Task: estimate the r2SCAN+rVV10 result for SiMe2(NMe2)2 adsorbed on Ru(0001), with a quarter layer of O in hcp hollows (2×2) (associative (non-dissociative) adsorption at 0.99 nm⁻²).
Answer: shortest bond from adsorbate H to surface Ru 1.94 Å, largest change in C-H bond length on adsorption 0.062 Å, largest change in C-N bond length on adsorption -0.032 Å and largest change in Si-N bond length on adsorption 0.025 Å

Task: estimate the r2SCAN-D4//ωB97X-D3(BJ) result for gaseous HfCl4 (name: hafnium tetrachloride) (remark: not checked against measurements).
Answer: vertical IP 11.15 eV, adiabatic IE 11.20 eV, EA (vertical) 0.45 eV, adiabatic electron affinity 1.12 eV and anion vertical electron detachment energy (VEDE) 2.33 eV

Q: What does transition-state theory on r2SCAN+rVV10 give for the reaction MoCl5 → MoCl4* + Cl* at a full inhibitor layer of benzaldehyde (bound by benzaldehyde → C7H5O* + ½ H2; 2.0 per nm²) on bare Mo(110) surface (1.54 nm² supercell, gas pressure 10 Pa) (remark: not checked against measurements; an upper limit; the inhibitors move aside, over an unknown barrier; with estimated vibrations)?
A: The base-10 logarithm of the reactive sticking coefficient, 400 °C is 0.0.

Q: What does B2GP-PLYP-D3(BJ)//ωB97X-D3(BJ) give for gaseous OsMe2 (name: dimethylosmium) (remark: not checked against measurements)?
A: The vertical IP is 7.54 eV, the adiabatic IE is 7.51 eV, the adiabatic electron affinity is 1.02 eV and the anion vertical electron detachment energy (VEDE) is 1.97 eV.